UW3N8 [Pm-3m]
functional: WC
remark: doubtful: it includes the strain energy of another functional's geometry
enthalpy of mixing ΔH_mix from the Fm-3m end members UN2 and WN2: 48.64 meV/atom